Simulation summary

## bare monoclinic HfO2(001), C atom (bonded to H, 2 C and Hf; one of 5 alike) of intact adsorbed HfCp(NMe2)3, coverage 0.95 per nm²
r2SCAN ΔSCF on r2SCAN+rVV10 geometries results
remark: its lab check passed, but had no case like this; the surface is metastable, as it has a lower form; partly dissociated, with a bond stretched by over 18%; a bond of the surface opens
core-level C 1s binding energy (from the vacuum level of the adsorbate-free surface, calibrated to one measured line): 289.61 eV

## non-crystalline SiO2 carrying 4.1 OH per nm² of surface, C atom (in C3H7O2V; bonded to H, O and 2 C) of the adsorbed product of the step O-H* + O-VO(OiPr)2* → (O)2VO(OiPr)* + iPrOH (earlier: VO(OiPr)3 binds at O-H and loses OiPr as iPrOH), coverage 0.69 per nm²
PBEsol ΔSCF on r2SCAN+rVV10 geometries results
remark: its lab check passed, but had no case like this; one small patch, and a learned potential made the glass; the surface is metastable, as it has a lower form; the product may have lower forms
core-level C 1s binding energy (from the vacuum level of the adsorbate-free surface, calibrated to one measured line): 292.50 eV